First-principles data

With MACE-MPA-0 (machine-learned potential), we obtain for ZrTi3N4 (C2/m, no. 12) (+3% (010) biaxial strain) a mean atomic volume of 10.7 Å³/atom.

With DFT-PBE, we obtain for KGdSeTe (R3m, no. 160) (+0.75% (0001) biaxial strain) a largest single-site spin moment (m_max) of 6.762 Bohr magnetons, an E(ε) − E(0) of 0.651 meV atom⁻¹ and an average in-plane stress (tensile positive) of 0.476 GPa.

With DFT-PBE, we obtain for WS3 (P4/ncc) a density of 4.184 g cm⁻³, a mean NN distance of 2.225 Å, a lattice parameter a of 5.848 Å and a mean first-shell distance ⟨R⟩ for the S site of 2.294 Å.

Calculations on Mg3ZnO4 (R-3m, no. 166) with rigid-ion Morse (force field) yield a mean atomic volume of 9.4 Å³/atom.

With PET-OMAD-S (machine-learned potential), we obtain for Ca2LaCP (P4mm, no. 99) (+1.5% (001) biaxial strain) an E(ε) − E(0) of 2.283 meV atom⁻¹ and an average in-plane stress (tensile positive) of 0.854 GPa.

With DFT-PBEsol, we obtain for MgZnSn2O6 (R3, no. 146) an E_f of -1.92 eV atom⁻¹.

With DFT-r2SCAN, we obtain for a nanosheet of ZnI2 (zinc diiodide) a frequency of the lowest Γ-point optical mode (negative values denote imaginary frequencies) of 47.30 cm-1.

Calculations on TaW2MoSe8 (Pmm2, no. 25) (-2% (010) biaxial strain) with GFN1-xTB (tight binding) yield a calculated band-gap energy of 0.00 eV.